Mo_i in cristobalite-like GeSe2 (I-42d) was studied in hybrid DFT (HSE06), where its distance from the Mo atom to its nearest neighbour, Se (charge +3) equals 2.57 Å, its distance from the Mo atom to its nearest neighbour, Se (charge +2) equals 2.58 Å, its distance from the Mo atom to its nearest neighbour, Se (charge +1) equals 2.49 Å, its distance from the Mo atom to its nearest neighbour, Se (charge 0) equals 2.48 Å, its distance from the Mo atom to its nearest neighbour, Se (charge -2) equals 2.45 Å and its distance from the Mo atom to its nearest neighbour, Se (charge -3) equals 2.48 Å.

A C atom (in C6O6W; bonded to O and W; C-O 1.15 Å, C-W 2.02 Å) of reacted W(CO)6 (turned into C6H2NO6W (with NH2 from the slab, on Hf)) on aminated monoclinic HfO2(001), with 3.8 bridging NH2 and 3.8 bridging OH per nm² (coverage 0.95 per nm²) was studied in r2SCAN+rVV10 (remark: the surface is metastable, as it has a lower form; other products may be lower), where its height above the adsorbate-free surface's top heavy atom equals 4.0 Å.

NH2 on InP(100) (2×2) with P dimers each bearing a single H (coverage 0.72 per nm², reacted: NH3 (with H from the surface, unbound)) was studied in RPBE-D3//r2SCAN+rVV10 (remark: not checked against measurements; other products may be lower), where its reactive adsorption energy from the gas (negative if exothermic) equals -1.95 eV.

Within r2SCAN on r2SCAN+rVV10 geometries, a surface Zn atom (bonded to 4 O; 1.2 Å below the adsorbate-free surface's top heavy atom; one of 3 alike) beside reacted B2H6 (rearranged) on hydroxylated wurtzite ZnO(0001), with 5.6 bridging OH per nm² (coverage 0.92 per nm²) (remark: the slab has an unscreened polarization field; other products may be lower) is found to have a Bader charge of Zn (ground state) of 1.29 e, a Bader charge of Zn (with the core hole, counting its charge) of 1.87 e and a range of the initial-state Zn 2p3/2 shifts over the like atoms (highest less lowest) of 0.23 eV.

Within DFT (r2SCAN), an O atom (bonded to 1 In, 2 Ga and 1 Zn; 3.21 Å from the defect) at interstitial H (charge -1; as a hydroxyl; nearest metals Ga at 2.4 Å, Zn at 2.4 Å, In at 2.7 Å, Ga at 3.0 Å and Ga at 3.0 Å) in amorphous indium gallium zinc oxide with an atomic ratio of In:Ga:Zn = 1:3:2 (remark: not checked against measurements; a learned potential made the glass; metals trap two of the electrons, and in HSE06 such forms are almost never as stable as charge +1; without the cell's charged background, about 0.2 eV higher per unit of positive charge; with the core hole its sign may differ) is found to have an initial-state O 1s binding-energy shift (relative to its element's mean in the defect-free film) of 0.64 eV and an initial-state O 1s binding-energy shift (relative to the same atom without the defect) of -0.10 eV.

Within DFT-PBEsol, Pt2/H-Si(111), with one H on every top Si atom (lowest-energy motif found, surface reactions not excluded) (remark: the same calculation in r2SCAN+rVV10 missed its lab check; it reacts with the surface, and a lower structure may well be missing) is found to have a binding energy per atom against isolated adatoms (positive if bound) of 0.12 eV and an energy per atom relative to the bulk metal of 0.77 eV.

the reaction Zr(N(CH3)2)* → Zr(CH3NCH2)* + H* on Al-terminated D023-ZrAl3(110) was studied in rev-vdW-DF2 (remark: this method missed its lab check; the barrier may be too low, as DFT didn't follow the whole path), where its activation barrier from the adsorbed reactant equals 0.75 eV.

Within DFT (r2SCAN), Bi migration by the vacancy mechanism in WC (P-6m2) (on W's site, paired with a vacancy of W) is found to have a Bader charge of Bi (at the transition state) of 1.20 e, a magnetic moment of Bi (at the transition state) of 0 μB, a relaxation volume (at the transition state) of 8.7 Å³, a shortest Bi-C distance (at the transition state) of 2.30 Å and a shortest Bi-W distance (at the transition state) of 2.84 Å.